| Compound | Space group | Case | Functional | Remark | Result | expt. |
|---|---|---|---|---|---|---|
| Zr5CN4 | R-3m | at 6 GPa | DFT (LDA) | - | density of states within about 0.2 eV of the Fermi level 0.316 states/eV per atom | - |
| TiVO₄ | Pnc2, orthorhombic | - | DFT-r2SCAN | - | density of states within about 0.4 eV of the Fermi level 0.256 states/eV per atom; spin polarisation near the Fermi level 99.72 %; largest spin moment on one atom 1.021 μB | - |
| Ti | Fm3̄m, cubic | - | spline MEAM (force field) | - | elastic Debye temperature 383.1 K | Ti (α, A3, P63/mmc): Debye temperature = 415 K |
| MoC₂ | P6₂22, hexagonal | - | DFT-r2SCAN | - | volume 8.8 Å³ per atom | - |
| Er₃NiB₅P₂ | Cmcm, orthorhombic | - | DFT-PBE | - | lattice constant a 3.440 Å; lattice constant b 16.74 Å; lattice constant c 9.816 Å | - |
| ReAg | Cmmm, orthorhombic | - | DFT-PBE | - | density of states within about 0.2 eV of the Fermi level 0.808 states/eV per atom; mean Fermi velocity 5.264 10⁵ m/s | - |
| 1T-PtTe₂ | - | - | PBE+D3(BJ) | - | lowest optical phonon at the zone centre (negative if imaginary) 103.5 cm⁻¹ | - |
| Cd₂HfSnO₆ | R3, rhombohedral | - | SevenNet-0 (machine-learned potential) | - | lowest optical phonon at the zone centre (negative if imaginary) 77.73 cm⁻¹ | - |
| Li2SO4 | Fddd | - | DFT-r2SCAN | - | electron effective mass 0.61 electron masses | - |
| SbNi2AlO6 | R3 | +2% biaxial strain in the (0001) plane, other dimensions held | DFT-PBE | - | mean distance to the nearest neighbour 1.996 Å; shortest distance from O to its first shell of neighbours 1.926 Å; longest distance from O to its first shell of neighbours 2.133 Å | - |
| ordered Sc₀.₇₅Ga₀.₂₅N | P4/mmm, tetragonal | same cell size and shape as Sc₃InN₄ | SevenNet-0 (machine-learned potential) | - | elastic constant C44 120.9 GPa; Poisson's ratio (Hill average) 0.243; longitudinal speed of sound in a polycrystal 8.046 km/s; transverse speed of sound in a polycrystal 4.685 km/s; elastic Debye temperature 679.2 K | - |
| Mo4Se5Te3 | P3m1 | - | DFT-PBE | doubtful: the gap is so narrow that the bands may be inverted | hole mass (harmonic mean over directions) 1.234 m_e | - |